DFT results

| Compound | Space group | Case | Theory | Remark | Result |
|---|---|---|---|---|---|
| Cu2Zr8AsP | P4/m | - | LDA | - | density of states within about 0.4 eV of the Fermi level 0.938 states/eV per atom |
| Ru2PuSi2 | Fmmm | +1.2% biaxial strain in the (001) plane | PBEsol+SOC | not the ground state | density of states within about 0.4 eV of the Fermi level 1.456 states/eV per atom; largest spin moment on one atom 4.390 μB; largest orbital moment on one atom, in size 2.727 μB |
| NbMoW2Ru4Co8 | I4mm | at 7.5 GPa | r2SCAN | - | density of states within about 0.4 eV of the Fermi level 0.755 states/eV per atom |
| Ga2Tl3Na3N6 | P-6 | on the lattice of Na3In3Ga2N6 | PBEsol | - | density of states within about 0.4 eV of the Fermi level 0.503 states/eV per atom |